Calculated properties

Task: estimate the transition-state theory on HSE06-D3(BJ)//r2SCAN+rVV10 result for the reaction O-H* + Hf(MeCp)2Me2 → O-Hf(MeCp)Me2* + MeCpH (Hf(MeCp)2Me2 = dimethylbis(methylcyclopentadienyl)hafnium) on methylated amorphous SiO2 with 2.8 Si-CH3/nm² and 1.4 OH/nm² (model of SiOCH) (10 Pa gas pressure, 1.45 nm² cell) (remark: r2SCAN+rVV10 missed its lab check on sticking probabilities; one patch of a glass that a learned potential made; the slab may have a lower form; with estimated vibrations).
Answer: log10 of the surface reaction rate constant relative to the adsorbed state, k in s⁻¹, T = 250 °C -1.4

Q: What does transition-state theory on optB88-vdW//r2SCAN+rVV10 give for the reaction RuO4 → RuO4* (in which the surface's Si-N bond parts) at a full inhibitor layer of butyltrihydroxysilane (bound by Si(nBu)(OH)3 + NH2* → SiC4H11O3* + NH3; 3.4 per nm²) on amorphous Si3N4, surface groups: 4.3 NH2/nm² + 4.3 NH/nm² (10 Pa gas pressure, 1.16 nm² cell) (remark: not checked against measurements; a structure isn't fully relaxed; from a constrained structure, not a true saddle; its edge-sharing tetrahedra may be unusually reactive; its electronic state is in doubt; one patch of a glass that a learned potential made; the slab has a lower form; with estimated vibrations)?
A: The log10 of the surface reaction rate constant relative to the adsorbed state, k in s⁻¹, T = 250 °C is -20.0.